First-principles data

| formula | space group | case | method | result | observed |
|---|---|---|---|---|---|
| ordered SnS₀.₅Te₀.₂₅Se₀.₂₅ | Pm | - | rVV10 | density 5.339 g/cm³; mean distance to the nearest neighbour 2.751 Å; lattice constant a 4.699 Å; lattice constant b 4.223 Å; lattice constant c 11.69 Å; β of the conventional cell 90.35 ° | - |
| ordered InSb₀.₇₅As₀.₂₅ | P-43m | - | DFT (PBE) | density 5.375 g/cm³; mean distance to the nearest neighbour 2.779 Å; lattice constant a 6.526 Å; mean distance from the In site to its 4 nearest neighbours 2.827 Å | - |
| C14 Fe₂Hf | P6₃/mmc | - | DFT (PBE) | density 11.24 g/cm³; mean distance to the nearest neighbour 2.603 Å; lattice constant a 4.959 Å; lattice constant c 8.053 Å; mean distance from the Hf site to its 16 nearest neighbours 2.933 Å | a = 4.978, c = 8.137 Å (MgZn2 type (C14)) |
| Hf₂ZrBa₃O₉ | P-3m1 | - | DFT (PBEsol) | density 7.692 g/cm³; mean distance to the nearest neighbour 2.253 Å; lattice constant a 5.890 Å; lattice constant c 7.214 Å; mean distance from the Hf site to its 6 nearest neighbours 2.079 Å | - |
| FeSbAsS | P4/nmm | - | DFT (PBE) | density 5.836 g/cm³; mean distance to the nearest neighbour 2.548 Å; lattice constant a 4.443 Å; lattice constant c 8.204 Å; mean distance from the Sb site to its 4 nearest neighbours 2.686 Å | - |
| CuNi₃ | I4/mmm | - | DFT (PBE) | density 8.941 g/cm³; mean distance to the nearest neighbour 2.504 Å; lattice constant a 3.548 Å; lattice constant c 7.070 Å; shortest distance from Ni to another atom 2.504 Å | - |
| ordered Mg₀.₂₅Cd₀.₂₅Zn₀.₅O | C2 | C2 order | r2SCAN meta-GGA | density 5.118 g/cm³; mean distance to the nearest neighbour 1.980 Å; lattice constant a 10.27 Å; lattice constant b 8.241 Å; lattice constant c 8.518 Å; β of the conventional cell 116.5 ° | - |
| ordered Sn₀.₂₅Ge₀.₇₅S | Pm | - | rev-vdW-DF2 | density 4.414 g/cm³; mean distance to the nearest neighbour 2.481 Å; lattice constant a 4.309 Å; lattice constant b 3.765 Å; lattice constant c 10.78 Å; β of the conventional cell 90.17 ° | - |
| InScYN₃ | Pm | - | r2SCAN meta-GGA | density 6.202 g/cm³; mean distance to the nearest neighbour 2.316 Å; lattice constant a 5.728 Å; lattice constant b 3.340 Å; lattice constant c 8.137 Å; β of the conventional cell 90.71 ° | - |
| cubic perovskite potassium tantalate | - | started as R3c | r2SCAN meta-GGA | density 6.975 g/cm³; mean distance to the nearest neighbour 2.164 Å; lattice constant a 3.996 Å; shortest distance from Ta to another atom 1.998 Å | density 7.013 g/cm³ (perovskite type, X-ray cell volume), a = 3.98 Å (cubic) |
| In3GaBi4 | Cm | - | DFT (PBE) | density 6.740 g/cm³; mean distance to the nearest neighbour 2.882 Å; lattice constant a 15.80 Å; lattice constant b 4.779 Å; lattice constant c 8.284 Å; β of the conventional cell 99.93 ° | - |
| CoFe | R-3m | - | DFT (PBEsol) | density 8.883 g/cm³; mean distance to the nearest neighbour 2.472 Å; lattice constant a 2.479 Å; lattice constant c 12.10 Å; mean distance from the Fe site to its 12 nearest neighbours 2.476 Å | CoFe (phase not stated): density 8031 kg/m³ |
| ZrW₂N₃ | P3m1 | - | DFT (PBE) | density 10.66 g/cm³; mean distance to the nearest neighbour 1.995 Å; lattice constant a 3.120 Å; lattice constant c 18.50 Å; mean distance from the Zr site to its 4 nearest neighbours 2.112 Å | - |
| silver sulfide | P6₃/mmc | - | DFT (PBEsol) | density 8.119 g/cm³; mean distance to the nearest neighbour 2.696 Å; lattice constant a 4.480 Å; lattice constant c 5.831 Å; mean distance from the Ag site to its first shell of neighbours 2.895 Å | Ag2S (P21/c): density 7.3 g/cm³ (293 to 298 K) |
| MoC | F-43m | - | DFT (PBEsol) | density 7.168 g/cm³; mean distance to the nearest neighbour 2.010 Å; lattice constant a 4.642 Å; mean distance from the Mo site to its 4 nearest neighbours 2.010 Å | MoC (hexagonal): density 8.78 g/cm³ |
| CsCl-type TlMg | - | +1.5% biaxial strain in the (001) plane | DFT (PBEsol) | density 7.913 g/cm³; mean distance to the nearest neighbour 3.148 Å; shortest distance from Mg to its first shell of neighbours 3.148 Å; longest distance from Mg to its first shell of neighbours 3.148 Å; strain normal to the (001) plane -1.507 % | - |
| Hg₂Sr | P6/mmm | - | r2SCAN meta-GGA | density 9.366 g/cm³; mean distance to the nearest neighbour 3.104 Å; lattice constant a 5.021 Å; lattice constant c 3.969 Å; mean distance from the Hg site to its 3 nearest neighbours 2.899 Å | a = 4.929, c = 3.869 Å (AlB2 type) |
| VHfSiGe | Pmm2 | - | DFT (PBEsol) | density 8.673 g/cm³; mean distance to the nearest neighbour 2.621 Å; lattice constant a 2.973 Å; lattice constant b 8.327 Å; lattice constant c 5.106 Å; mean distance from the Hf site to its 12 nearest neighbours 2.895 Å | - |
| ordered Mg₀.₅Cd₀.₅Te | I-42d | - | DFT (PBE) | density 4.606 g/cm³; mean distance to the nearest neighbour 2.830 Å; lattice constant a 6.557 Å; lattice constant c 13.15 Å; shortest distance from Cd to another atom 2.866 Å | - |
| nickel monoaluminide | Pnma | - | DFT (PBEsol) | density 5.959 g/cm³; mean distance to the nearest neighbour 2.442 Å; lattice constant a 4.695 Å; lattice constant b 4.107 Å; lattice constant c 4.952 Å; mean distance from the Al site to its 8 nearest neighbours 2.527 Å | NiAl (Pm-3m): density 5.9 g/cm³ (298 K) |
| ZnCu2O3 | P4/nmm | - | rev-vdW-DF2 | density 5.308 g/cm³; mean distance to the nearest neighbour 1.966 Å; lattice constant a 3.879 Å; lattice constant c 10.00 Å; mean distance from the Cu site to its 4 nearest neighbours 1.956 Å | - |
| Al3As2Sb | P3m1 | - | DFT (PBEsol) | density 3.907 g/cm³; mean distance to the nearest neighbour 2.493 Å; lattice constant a 4.130 Å; lattice constant c 10.14 Å; mean distance from the Al site to its 4 nearest neighbours 2.533 Å | - |
| GaHF₂ | P4/mmm | - | DFT (PBE) | density 3.539 g/cm³; mean distance to the nearest neighbour 1.814 Å; lattice constant a 3.895 Å; lattice constant c 3.363 Å; mean distance from the Ga site to its 6 nearest neighbours 1.859 Å | - |
| PdCsCl₃ | P6₃/mmc | - | DFT (PBE) | density 4.005 g/cm³; mean distance to the nearest neighbour 2.766 Å; lattice constant a 7.358 Å; lattice constant c 6.113 Å; mean distance from the Pd site to its 6 nearest neighbours 2.538 Å | - |